Simulation summary

Formula  System  Theory  Remark  Stable charge with the Fermi level at the VBM of monolayer WSe2 [e]  Stable charge with the Fermi level at the CBM of monolayer WSe2 [e]
Se vacancy with added N near the interface of amorphous HfO2 on monolayer WSe2  1.6 Å into the monolayer WSe2 from interface 1  r2SCAN+rVV10  one site in one model; shallow levels aren't counted  0.00  -1